Sb2BiBrI2 in P21, neutral Bi-on-Br antisite, 36-atom cell / optB88-vdW / computed HOMO-LUMO energy gap ΔEHL 0.000 eV
SnGeSSe in Pmn21, Sb substituting for S, 25% Sb / r2SCAN / computed HOMO-LUMO energy gap ΔEHL 0.000 eV
ordered MoS0.25Te1.75 in P3m1, no. 156, neutral vacancy on the Te sublattice (V_{Te}) (site 3 of 7), 36-atom cell / LDA / computed HOMO-LUMO energy gap ΔEHL 0.000 eV
ordered MoS0.5SeTe0.5 in P3m1, no. 156, neutral Mo on the S site (Mo_{S}), 24-atom cell / rev-vdW-DF2 / computed HOMO-LUMO energy gap ΔEHL 0.000 eV